Computed values

one Rh atom on free-standing monolayer 1H-MoSe2 with two neighbouring empty Se columns, where it lands, in a periodic sheet of 77 atoms; r2SCAN+rVV10; highest filled level relative to the vacuum (on the atom's side) -5.30 eV; lowest empty level relative to the vacuum (on the atom's side) -4.89 eV
one Ca atom on a perfect, vacancy-free 1H-MoTe2 ML sheet (freestanding), adsorption configuration, supercell of 63 atoms excluding the adatom; r2SCAN+rVV10; highest filled level relative to the vacuum (on the atom's side) -3.65 eV; lowest empty level relative to the vacuum (on the atom's side) -3.40 eV
Na single atom + V_Se(top) in free-standing GaSe monolayer, binding site reached from above, in-plane periodic sheet, 63 atoms per cell excluding the adatom; r2SCAN+rVV10; highest filled level relative to the vacuum (on the atom's side) -4.28 eV; lowest empty level relative to the vacuum (on the atom's side) -3.71 eV
one Bi adatom on free-standing monolayer 1H-MoS2 with three vacant S columns around one ring, adsorption configuration, supercell of 75 atoms excluding the adatom; HSE06+rVV10 on r2SCAN+rVV10 geometries; highest filled level relative to the vacuum (on the atom's side) -5.92 eV; lowest empty level relative to the vacuum (on the atom's side) -5.14 eV
one W atom on a free-standing h-BN monolayer with a four-atom vacancy (one B atom plus its three nearest neighbors removed), adsorption configuration, supercell of 68 atoms excluding the adatom; HSE06+rVV10 on r2SCAN+rVV10 geometries; highest filled level relative to the vacuum (on the atom's side) -4.47 eV; lowest empty level relative to the vacuum (on the atom's side) -2.66 eV
single Pt atom on freestanding monolayer 1H-WSe2 with a V_W defect, binding site reached from above, in-plane periodic sheet, 80 atoms per cell excluding the adatom; r2SCAN+rVV10; highest filled level relative to the vacuum (on the atom's side) -4.96 eV; lowest empty level relative to the vacuum (on the atom's side) -4.37 eV
isolated K atom on free-standing monolayer h-BN with a 55-77 Stone-Wales defect, binding site reached from above, in-plane periodic sheet, 72 atoms per cell excluding the adatom; r2SCAN+rVV10 (remark: the atom heals the defect); highest filled level relative to the vacuum (on the atom's side) -2.57 eV; lowest empty level relative to the vacuum (on the atom's side) -1.73 eV
one Pb atom on free-standing monolayer 1H-WS2 with one S vacancy in the upper face, where it lands from above, in a periodic sheet of 80 atoms; r2SCAN+rVV10; highest filled level relative to the vacuum (on the atom's side) -5.21 eV; lowest empty level relative to the vacuum (on the atom's side) -4.61 eV
one Pt atom on suspended single-layer 1H-MoSe2 with one O substituting for Se on the upper side, binding site reached from above, in-plane periodic sheet, 81 atoms per cell excluding the adatom; r2SCAN+rVV10; highest filled level relative to the vacuum (on the atom's side) -5.37 eV; lowest empty level relative to the vacuum (on the atom's side) -3.98 eV
one Sn adatom on free-standing monolayer h-BN with a four-atom hole (one N and its three neighbours) whose 6 rim atoms are replaced by O, adsorption configuration, supercell of 68 atoms excluding the adatom; HSE06+rVV10 on r2SCAN+rVV10 geometries; highest filled level relative to the vacuum (on the atom's side) -3.94 eV; lowest empty level relative to the vacuum (on the atom's side) -2.07 eV
one Ag atom on free-standing monolayer 1H-WS2 with a vacancy of one W and three of its S neighbours (cut from the upper face), where it lands from above, in a periodic sheet of 77 atoms; r2SCAN+rVV10; highest filled level relative to the vacuum (on the atom's side) -5.27 eV; lowest empty level relative to the vacuum (on the atom's side) -4.92 eV
one Ni atom on free-standing monolayer h-BN with a four-atom hole (one B and its three neighbours), where it lands, in a periodic sheet of 68 atoms; HSE06+rVV10 on r2SCAN+rVV10 geometries; highest filled level relative to the vacuum (on the atom's side) -5.03 eV; lowest empty level relative to the vacuum (on the atom's side) -1.94 eV
one W atom on a perfect, vacancy-free 1H-WSe2 ML sheet (freestanding), adsorption configuration, supercell of 81 atoms excluding the adatom; r2SCAN+rVV10; highest filled level relative to the vacuum (on the atom's side) -4.61 eV; lowest empty level relative to the vacuum (on the atom's side) -3.79 eV
one Fe atom on free-standing monolayer h-BN with a six-atom hole (one ring) whose 6 rim atoms each carry one H, where it lands, in a periodic sheet of 72 atoms; r2SCAN+rVV10; highest filled level relative to the vacuum (on the atom's side) -3.94 eV; lowest empty level relative to the vacuum (on the atom's side) -2.26 eV
one Hf atom on free-standing monolayer 1T-SnS2 with two S vacancies, one in each face and as close as they can be, where it lands, in a periodic sheet of 46 atoms; r2SCAN+rVV10; highest filled level relative to the vacuum (on the atom's side) -6.07 eV; lowest empty level relative to the vacuum (on the atom's side) -4.86 eV
Cr single atom + V_Se(top) in free-standing GaSe monolayer, binding site reached from above, in-plane periodic sheet, 63 atoms per cell excluding the adatom; HSE06+rVV10 on r2SCAN+rVV10 geometries; highest filled level relative to the vacuum (on the atom's side) -5.22 eV; lowest empty level relative to the vacuum (on the atom's side) -3.81 eV
single Ir atom on unsupported 1H-phase WSe2 monolayer with a pore left by removing one W and its full shell of six Se, adsorption configuration, supercell of 74 atoms excluding the adatom; HSE06+rVV10 on r2SCAN+rVV10 geometries; highest filled level relative to the vacuum (on the atom's side) -5.54 eV; lowest empty level relative to the vacuum (on the atom's side) -4.85 eV
one Al atom on suspended single-layer 1T-HfSe2 with a closest-spaced pair of V_Se, one per face, adsorption configuration, supercell of 46 atoms excluding the adatom; r2SCAN+rVV10 (remark: the spin state depends on the k-mesh); highest filled level relative to the vacuum (on the atom's side) -4.89 eV; lowest empty level relative to the vacuum (on the atom's side) -4.74 eV
one Co atom on free-standing pristine monolayer 1H-WSe2, at 4% biaxial tension, where it lands, in a periodic sheet of 81 atoms; HSE06+rVV10 on r2SCAN+rVV10 geometries; highest filled level relative to the vacuum (on the atom's side) -4.26 eV; lowest empty level relative to the vacuum (on the atom's side) -3.98 eV
one Sb atom on a free-standing h-BN monolayer with a four-atom vacancy (one N atom plus its three nearest neighbors removed), adsorption configuration, supercell of 68 atoms excluding the adatom; HSE06+rVV10 on r2SCAN+rVV10 geometries; highest filled level relative to the vacuum (on the atom's side) -6.31 eV; lowest empty level relative to the vacuum (on the atom's side) -4.59 eV
single Mo atom on free-standing ML 1H-MoSe2 with one empty Se column, adsorption configuration, supercell of 79 atoms excluding the adatom; HSE06+rVV10 on r2SCAN+rVV10 geometries; highest filled level relative to the vacuum (on the atom's side) -5.28 eV; lowest empty level relative to the vacuum (on the atom's side) -4.11 eV
one Sb atom on a perfect, vacancy-free 1H-MoS2 ML sheet (freestanding), adsorption configuration, supercell of 81 atoms excluding the adatom; HSE06+rVV10 on r2SCAN+rVV10 geometries; highest filled level relative to the vacuum (on the atom's side) -5.06 eV; lowest empty level relative to the vacuum (on the atom's side) -4.25 eV
one Pt atom on unsupported 1H-MoS2 monolayer at 6% biaxial tensile strain with a closest pair of S vacancies split between the two faces, adsorption configuration, supercell of 79 atoms excluding the adatom; r2SCAN+rVV10 (remark: the spin state depends on the k-mesh); highest filled level relative to the vacuum (on the atom's side) -5.85 eV; lowest empty level relative to the vacuum (on the atom's side) -5.63 eV
Ti/1H-WS2 monolayer with one upper-face S monovacancy (one Ti atom, no substrate), binding site reached from above, in-plane periodic sheet, 80 atoms per cell excluding the adatom; HSE06+rVV10 on r2SCAN+rVV10 geometries; highest filled level relative to the vacuum (on the atom's side) -5.70 eV; lowest empty level relative to the vacuum (on the atom's side) -3.55 eV
free-standing pristine monolayer 1T-PtSe2; HSE06+rVV10 on r2SCAN+rVV10 geometries; highest filled level relative to the vacuum -6.06 eV; lowest empty level relative to the vacuum -4.14 eV
one Re atom on a perfect, vacancy-free 1H-WSe2 ML sheet (freestanding), adsorption configuration, supercell of 81 atoms excluding the adatom; r2SCAN+rVV10; highest filled level relative to the vacuum (on the atom's side) -4.64 eV; lowest empty level relative to the vacuum (on the atom's side) -3.94 eV
one Pd atom on free-standing monolayer h-BN with a single N vacancy, where it lands from above, in a periodic sheet of 71 atoms; HSE06+rVV10 on r2SCAN+rVV10 geometries; highest filled level relative to the vacuum (on the atom's side) -3.60 eV; lowest empty level relative to the vacuum (on the atom's side) -2.27 eV
Y/1H-WS2 monolayer with one upper-face S monovacancy (one Y atom, no substrate), binding site reached from above, in-plane periodic sheet, 80 atoms per cell excluding the adatom; r2SCAN+rVV10; highest filled level relative to the vacuum (on the atom's side) -4.73 eV; lowest empty level relative to the vacuum (on the atom's side) -4.18 eV
one Hf atom on free-standing monolayer InSe with one Se vacancy in the upper face, where it lands from above, in a periodic sheet of 63 atoms; HSE06+rVV10 on r2SCAN+rVV10 geometries; highest filled level relative to the vacuum (on the atom's side) -5.40 eV; lowest empty level relative to the vacuum (on the atom's side) -3.95 eV
single Co atom on freestanding monolayer 1H-MoTe2 with a V_Mo defect, adsorption configuration, supercell of 62 atoms excluding the adatom; r2SCAN+rVV10; highest filled level relative to the vacuum (on the atom's side) -4.72 eV; lowest empty level relative to the vacuum (on the atom's side) -4.38 eV
one Mo atom on free-standing monolayer h-BN with a single B vacancy, at 2% biaxial tension, adsorption configuration, supercell of 71 atoms excluding the adatom; HSE06+rVV10 on r2SCAN+rVV10 geometries; highest filled level relative to the vacuum (on the atom's side) -4.96 eV; lowest empty level relative to the vacuum (on the atom's side) -1.76 eV
one Ga atom on suspended single-layer 1H-MoS2 with one O substituting for S on the upper side, binding site reached from above, in-plane periodic sheet, 81 atoms per cell excluding the adatom; HSE06+rVV10 on r2SCAN+rVV10 geometries (remark: the spin state depends on the k-mesh); highest filled level relative to the vacuum (on the atom's side) -4.44 eV; lowest empty level relative to the vacuum (on the atom's side) -4.12 eV